CuAl (space group Pm-3m), +0.8% biaxial strain in the (001) plane / EAM (force field) (remark: without LO-TO splitting) / top zone-centre optical mode: 392 cm^-1
TaMo2CN2 (space group #8) / DFT (LDA) / DOS near E_F (about ±0.2 eV): 0.297 states/eV per atom
Ti2Hf2CN3 (space group #44) / DFT-HSE06 / theoretical band gap: 0.00 eV
Ti4CoPd (space group #123) / DFT-r2SCAN / DOS near E_F (about ±0.2 eV): 0.664 states/eV per atom / DOS spin polarization near E_F: 7.01 % / largest atomic spin magnetic moment: 1.247 Bohr magnetons
Li4HF3 (space group #221) / DFT-PBEsol / atomic volume: 8.1 Å^3/atom
GePb2Si2C4Sn (space group #1), -1% strain applied along the [001] axis / DFT-PBEsol (remark: without LO-TO splitting) / top zone-centre optical mode: 740 cm^-1
AlB2 (space group P6/mmm) / DFT-PBEsol / stiffness matrix element C33: 396.5 GPa / stiffness matrix element C44: 57.30 GPa / frequency of the highest optical mode at Γ in the computed cell: 996.3 cm^-1 / ν_H: 0.217 / longitudinal sound speed in the polycrystalline material: 10.83 km s⁻¹ / v_t (polycrystal): 6.512 km s⁻¹
Pb4Se2STe (space group #65) / DFT-PBEsol / lowest q = 0 optical phonon frequency ν_opt (minus sign if imaginary): 31.20 cm^-1
AuAl (space group Pnma) / DFT-r2SCAN / ΔE_f: -0.41 eV atom⁻¹; vs observed: AuAl (phase not stated): formation enthalpy -18.5 kcal/mol (298 K)
Y2Ag2Sn (space group #10) / DFT-PBEsol / DOS near E_F (about ±0.4 eV): 0.690 states/eV per atom / frequency of the highest optical mode at Γ in the computed cell: 186.8 cm^-1
Cu2HfSe3 (space group #12) / DFT-PBEsol (remark: without LO-TO splitting) / top zone-centre optical mode: 246 cm^-1
TiSnPtS6 (space group #156), using the TiSnPtSe6 cell parameters / HSE06+D3(BJ) / theoretical minimum direct band gap: 1.060 eV
YSc3O6 (space group #148) / PET-OMat-S (machine-learned potential) / mean phonon thermal conductivity κ_ph at a temperature of 300 K: 7.164 W/mK / phonon thermal conductivity perpendicular to the c-axis at room temperature: 8.204 W/mK / lattice thermal conductivity in the c direction at room temperature: 5.083 W/mK / Tr(κ_L)/3 at room temperature with zero isotopic mass variance: 7.165 W/mK
MoGeSi (space group P4/mmm) / DFT-PBEsol (remark: without LO-TO splitting) / top zone-centre optical mode: 414 cm^-1
ZnCdGa4O8 (space group #12) / r²SCAN+D4 / atomic volume: 10.7 Å^3/atom
LaPdMnGe2 (space group I-4m2), +2% biaxial strain in the (110) plane / PBEsol+DMFT / maximum long-time d-shell magnetic moment in the paramagnetic phase: 3.577 Bohr magnetons / maximum short-time (τ = 0) d-shell moment: 3.719 Bohr magnetons